Simulation summary

AgAsS2 (R-3) by hybrid DFT (HSE06) => computed electronic band gap 2.16 eV; vs expt.: AgAsS2 (phase not stated): band gap = 2.11 eV (295 K, indirect, polarization parallel to crystal axis, indirect absorption edge)